Calculated properties

cubic perovskite strontium manganite by r2SCAN -> average spin moment per Mn atom including induced moments 2.91 μ_B
MgCuSi in C2/m, no. 12 by r2SCAN -> distance between the nearest copper and silicon atoms 2.35 Å, distance between the nearest magnesium and silicon atoms 2.74 Å